DFT results

We ran harmonic transition-state theory on RPBE//rev-vdW-DF2 on the reaction of adsorbed HI with adsorbed Cl to form adsorbed HCl and adsorbed I on rhodium (111) and found that its log10(k_f/s⁻¹) at 200 °C, per site at unit coverages is 11.0, its log10(k_f/s⁻¹) at 300 °C, per site at unit coverages is 11.2, its log10(k_f/s⁻¹) at 400 °C, per site at unit coverages is 11.3 and its log₁₀(k_−1/s⁻¹), reverse step, per site with θ = 1 for each reacting adsorbate, T = 300 °C is 5.9.